DFT results

trigonal GeSeTe (P3m1, No. 156) by HSE06+D3(BJ) => density of states within about 0.2 eV of the Fermi level 0.390 states/eV per atom, mean Fermi velocity 6.860 10⁵ m/s
Zr2NbIn (P4/mmm), (110) surface, 12.4 Å film by HSE06 => density of states within about 0.2 eV of the Fermi level 0.848 states/eV per atom
orthorhombic TiCoP(010) surface (Pnma, No. 62), 5.3 Å film by PBEsol => density of states within about 0.2 eV of the Fermi level 0.971 states/eV per atom
YNiP2 (I-4m2), (100) surface, 5.7 Å film by r2SCAN => density of states within about 0.2 eV of the Fermi level 0.539 states/eV per atom
VCl3 (P-31m), sheet, 1 layer by LDA => density of states within about 0.2 eV of the Fermi level 1.074 states/eV per atom, spin polarisation near the Fermi level 100 %, largest spin moment on one atom 1.822 μB
half-Heusler HoPdBi by BEEF-vdW => density of states within about 0.2 eV of the Fermi level 2.654 states/eV per atom, mean Fermi velocity 0.899 10⁵ m/s, spin polarisation near the Fermi level -83.40 %, largest spin moment on one atom 3.453 μB
tetragonal Cu₈Ge(100) surface (I4/mmm, No. 139), 7.6 Å film by LDA => density of states within about 0.2 eV of the Fermi level 0.345 states/eV per atom
monoclinic WSb₂S(010) surface (C2/m, No. 12), 6.4 Å film by r2SCAN => density of states within about 0.2 eV of the Fermi level 0.384 states/eV per atom